First-principles data

[our DFT code (PBEsol)] annealed Si (top layer: 42 nm, P 6×10²⁰/cm³, substrate: B 2×10¹⁷/cm³, anneal: 1250 °C, 0.001 s): sheet resistance = 113 Ω/sq, active dopant at the surface = 40.5 10¹⁹ cm⁻³
[VASP (LDA)] 35 nm P-doped Si layer (1×10²¹ cm⁻³) on a substrate doped with In (1×10¹⁸ cm⁻³) after annealing at 1250 °C for 0.0015 s: sheet resistance = 126 Ω/sq, active dopant at the surface = 44.4 10¹⁹ cm⁻³
[our DFT code (PBEsol)] 29 nm P-doped Si (3×10¹⁹ cm⁻³) on Ga-doped Si (3×10¹⁷ cm⁻³), annealed at 1250 °C for 0.028 s: sheet resistance = 880 Ω/sq, active dopant at the surface = 3.00 10¹⁹ cm⁻³